Crystal  System  Functional  Remark  Energy of the transition state less that on the clean surface, both relative to the gas [eV]
reaction chd* → cyclo[CH2CHCHCHCHCH]* + H* on Ru(0001) precovered with 1.3 hfac per nm²  1.59 nm² cell, chd: 1,3-cyclohexadiene, hfac: hexafluoroacetylacetonate  rev-vdW-DF2  this method missed its lab check on clean surfaces' barriers; the clean surface's cell may differ in width  -0.25
bond-breaking step CH3CH2I* → C2H5* + iodine adatom on iridium (111) with a preadsorbed CO density of 7.8 nm⁻²  supercell area of 1.03 nm²  r2SCAN+rVV10//rev-vdW-DF2  the same calculation in rev-vdW-DF2 missed its lab check on clean surfaces' barriers; the barrier may be too high, as the path starts above the reactants' lowest state; the layer rearranges into a higher form than its reference, and a lower one may exist; further bonds break past the saddle  0.89